Computed values

rev-vdW-DF2 run on outward diffusion of N at the Si/Ti-terminated Ti5Si3(0001) surface, the most weakly bound atom of an adsorbed layer of 10.4 N atoms/nm² (5 per cell), with the others left on the surface, from its most stable site up to 2.15 Å deep to that on the surface (remark: not checked against measurements; metastable, as a structure with one of the layer's atoms under the surface lies lower; the highest saddle may be that of a move along the surface; rough, as the saddle is mainly a motion of other atoms) finished: ZPE correction to E_a = -0.01 eV, attempt frequency ν_0 (T = 300 °C) = 7.1e+12 s⁻¹
rev-vdW-DF2 run on F in-diffusion at γ-TiAl(110) with Al termination, indices of the four-atom cell, the most weakly bound atom of an adsorbed layer of 10.2 F atoms/nm² (7 per cell), with the others left on the surface, from its most stable site on the surface to that up to 2.15 Å deep (remark: not checked against measurements; a lower route may have been missed; rough, as the saddle is mainly a motion of other atoms) finished: ZPE correction to E_a = -0.01 eV, attempt frequency ν_0 (T = 300 °C) = 3.2e+12 s⁻¹